DFT results

r2SCAN ΔSCF on r2SCAN+rVV10 geometries run on Si(100)-(2×1) slab with one OH at the same end of every dimer in a row and one H at the opposite end, surface O atom (bonded to H and Si, and to In of the adsorbate; donating an H bond to O; level with the adsorbate-free surface's top heavy atom) beside intact adsorbed InMe3, coverage = 0.85/nm2 (remark: its lab check passed, but had no case like this) finished: core-level O 1s binding energy (from the vacuum level of the adsorbate-free surface, calibrated to one measured line) = 536.83 eV
RPBE ΔSCF on r2SCAN+rVV10 geometries run on clean (110) surface of NiAl, O atom (bonded to H and C, and to Al of the surface) of intact adsorbed CF3COOH, coverage = 1.08/nm2 (remark: its lab check passed, but had no case like this) finished: core-level O 1s binding energy (from the Fermi level, calibrated to one measured line) = 532.90 eV
PBEsol ΔSCF on r2SCAN+rVV10 geometries run on a-SiO2 (4.1 OH/nm²), surface O atom (bonded to H and Si, and to Mg of the adsorbate; 0.4 Å below the adsorbate-free surface's top heavy atom) beside the adsorbed product of the step O-H* + O-Mg(C5H5)* → (O)2Mg* + CpH (earlier: MgCp2 binds at O-H and loses Cp as CpH), coverage = 0.69/nm2 (remark: its lab check passed, but had no case like this; one small patch, and a learned potential made the glass; the surface is metastable, as it has a lower form; the product may have lower forms) finished: core-level O 1s binding energy (from the vacuum level of the adsorbate-free surface, calibrated to one measured line) = 540.43 eV, core-level O 1s binding-energy shift (relative to the substrate's own line) = 2.27 eV
HSE06 ΔSCF on r2SCAN+rVV10 geometries run on bare non-crystalline Al2O3, surface O atom (bonded to 2 Al; 3.7 Å below the adsorbate-free surface's top heavy atom) beside reacted H2O (split into OH (on Al) and H (on O)), coverage = 0.90/nm2 (remark: one small patch, and a learned potential made the glass; other products may be lower) finished: core-level O 1s binding energy (from the vacuum level of the adsorbate-free surface, calibrated to one measured line) = 535.48 eV, core-level O 1s binding-energy shift (relative to the substrate's own line) = -1.34 eV
PBEsol ΔSCF on r2SCAN+rVV10 geometries run on bare m-HfO2(-111) surface, O atom (in C2H3O2; bonded to C, and to Hf of the surface; one of 2 alike) of reacted acetic acid (split into C2H3O2 (on Hf) and H (on O)), coverage = 0.76/nm2 (remark: its lab check passed, but had no case like this; other products may be lower) finished: core-level O 1s binding energy (from the vacuum level of the adsorbate-free surface, calibrated to one measured line) = 537.33 eV, core-level O 1s binding-energy shift (relative to the substrate's own line) = 1.68 eV
r2SCAN ΔSCF on r2SCAN+rVV10 geometries run on clean Ir(111) surface, O atom (bonded to Mo, and to Ir of the surface) of intact adsorbed MoO2Cl2, coverage = 0.98/nm2 (remark: its lab check passed, but had no case like this; partly dissociated, with a bond stretched by over 18%; at best metastable, as a reacted form is lower) finished: core-level O 1s binding energy (from the Fermi level, calibrated to one measured line) = 529.64 eV
PBEsol ΔSCF on r2SCAN+rVV10 geometries run on bare non-crystalline InGaZnO4, surface O atom (bonded to H, Ga and In; level with the adsorbate-free surface's top heavy atom) beside reacted acetic acid (split into C2H3O2 (on In and Zn) and H (on O)), coverage = 0.86/nm2 (remark: its lab check passed, but had no case like this; one small patch, and a learned potential made the glass; other products may be lower) finished: core-level O 1s binding energy (from the vacuum level of the adsorbate-free surface, calibrated to one measured line) = 538.56 eV, core-level O 1s binding-energy shift (relative to the substrate's own line) = 2.47 eV
r2SCAN ΔSCF run on sandwich of non-crystalline HfO2 between TiN(001) slabs (oxygen content raised by 5.2 atoms per nm²), O atom (bonded to 3 Hf at 1.98 to 2.31 Å; 4.9 Å from the defect's centre; 4.4 Å into the amorphous HfO2 from the electrode's outer plane) at an O vacancy (4.2 Å into the amorphous HfO2 from the electrode's outer plane) in a stack (remark: atoms' shifts narrowly missed their lab check; one small model of the interface; the stack has a lower, rebuilt form; includes a wider rearrangement of the stack; the oxide's binding energies are probably too high) finished: core-level O 1s binding energy (from the Fermi level, calibrated to one measured line) = 530.57 eV